Computed values

Task: estimate the DFT-HSE06 result for Rb2KCoH6 [Fm-3m].
Answer: computed widest gap near the Fermi level 4.431 eV and computed gap between filled and empty levels 4.431 eV

Task: estimate the DFT-r2SCAN result for the (010) surface of Cu2HgGeSTe3 [Cm] (8.5 Å film).
Answer: ionization energy 5.25 eV

Task: estimate the DFT-PBEsol result for Ga_Zn in Sn2ZnSr [P21/m] (12.5% Ga doping).
Answer: density of states within about 0.4 eV of the Fermi level 0.262 states/eV per atom

Task: estimate the DFT (LDA) result for Zn3Sb2O6 [P21/c].
Answer: hole mass (harmonic mean over directions) 3.148 m_e

Task: estimate the r²SCAN+rVV10 result for a neutral Mn vacancy in MnVSe3 [Pm] (30-atom cell, from the pure elements) (remark: doubtful: the cells may be in different spin or electronic states, so their differences needn't come from the stated change).
Answer: formation energy 2.04 eV

Q: What does PBEsol+D3 give for the (010) surface of Hg2CdTe3 [Cc] (thickness t = 20.7 Å)?
A: The ionization energy is 4.99 eV.

Task: estimate the MS1 result for O substituting for N (site 3 of 3) in In4AlN5 [I-4m2] (1 in 25).
Answer: computed gap between filled and empty levels 0.000 eV

Q: What does OFR2 give for Au3In [Fm-3m] (remark: doubtful: the cell and its end members may not have kept one structure)?
A: The energy of mixing from Au and In in the Im-3m structure is -119.3 meV/atom.

Q: What does DFT-r2SCAN give for Zn_Cd in HgCdS2 [I-42d] (1 out of 8)?
A: The substitution energy is -0.25 eV.

Q: What does r²SCAN+rVV10 give for neutral Ge_Sn (2-fold site) in Sn2Ge2STe3 [Pm] (pure-element reservoirs, 32-atom supercell)?
A: The formation energy is 0.67 eV.

Task: estimate the PET-MAD-S 1.6 (machine-learned potential) result for PbY6GeC2 [Fm-3m].
Answer: volume 23.0 Å³/atom

Q: What does DFT-HSE06 give for a (100) thin film of Mo2Y2Ge2C (~9 Å thick, indexed on the ordered crystal's axes, outermost Mo replaced by Nb)?
A: The density of states within about 0.2 eV of the Fermi level is 0.360 states/eV per atom.